DFT results

With PBE+D3(BJ), we obtain for HfZr2S5Se (P3m1) (+2.25% shear strain between [1-100] and [11-20]) (remark: doubtful: the gap is so narrow that the bands may be inverted) a directionally averaged hole effective mass (harmonic mean) of 0.293 m0.
With GGA-PBE, we obtain for Ba3ZrHf2O9 (P4/mmm) (remark: doubtful) a directionally averaged hole effective mass (harmonic mean) of 1.170 m0.
With GLLB-SC, we obtain for zinc-blende CdS (F-43m) (+1.5% biaxial strain in the (110) plane, other dimensions held) a directionally averaged hole effective mass (harmonic mean) of 0.384 m0. As measured, unstrained CdS (P63mc) has a hole mass of 0.8 m_e (300 K).
Calculations on monoclinic Ta₃NbN₄O₄ (Cm) (-2% isotropic strain within the (100) plane) with GLLB-SC (remark: doubtful) yield a directionally averaged hole effective mass (harmonic mean) of 1.367 m0.